## reaction Ru(EtCp)2* → Ru(EtCp)* + (EtCp)* on Ru(0001) precovered with 3.8 CO per nm², in-plane cell area 1.59 nm²
rev-vdW-DF2 results
remark: the saddle is mainly another motion than the bond's breaking
Ru-C bond length in the transition state (breaking bond): 2.19 Å
magnitude of the imaginary vibrational wavenumber at the saddle point, slab kept rigid: 56 cm⁻¹
Bader charge on the adsorbate in the transition state (net): 0.11 e
zero-point energy correction to the forward activation energy: -0.08 eV